crystal; case; theory; remark; most negative segregation energy among the sites, from the most stable site in bulk Ir (negative = attractive) [eV]
fcc Ir Σ5(001) twist GB with P solute; 1.35 solute atoms/nm²; DFT (PBEsol); the same calculation in r2SCAN missed its lab check; -1.50